Simulation summary

ScRhF6 (space group R-3), F vacancy
functional: DD-RSH-CAM
(0/+) donor level above the valence band: 3.84 eV
(0/+) donor level below the conduction band: 4.37 eV
(-/0) acceptor level above the valence band: 7.07 eV
(-/0) acceptor level below the conduction band: 1.14 eV

CaGeSiO5 (space group No. 15), Si-on-Ge antisite (Si_Ge)
functional: r²SCAN with HSE06 band edges
number of unpaired electrons (q = +1): 1
number of unpaired electrons (q = 0): 0.00

post-perovskite MgGeO3 (001) surface (space group No. 63), top layer O, then Ge, from the bulk band edges
functional: HSE06 hybrid DFT
conduction band minimum below the vacuum level: 4.42 eV

η-carbide-type W3Fe3N (110) surface, top layer 2 W, then FeN
functional: r2SCAN meta-GGA
WF: 4.55 eV

BaBi6O4(PO4)4 (1-10) surface (space group No. 2), top layer Bi, then O, from the bulk band edges
functional: HSE06 hybrid DFT
conduction band minimum below the vacuum level: 2.23 eV

BaSb2 (001) surface (space group No. 11), top layer Ba, then Sb
functional: r²SCAN+rVV10
WF: 2.09 eV

ordered Mg0.5Cd0.5Te0.25Se0.75 (space group No. 5), Te-on-Se antisite (Te_Se), Wyckoff position 4c at (0.25, 0.24, 0.26)
functional: r²SCAN+rVV10 with HSE06 band edges
number of unpaired electrons (q = +1): 1
number of unpaired electrons (q = 0): 0.00

Pr5GeSi2 (110) surface (space group No. 140), top layer 2 Pr, then Pr2Ge2
functional: r2SCAN meta-GGA
WF: 2.84 eV